wurtzite silver(I) bromide(11-20) surface, 8.7 Å film; PBE0+D3(BJ); electron affinity (EA): 3.69 eV [measured: AgBr (Fm-3m): electron affinity 3.5 eV (approximate value)]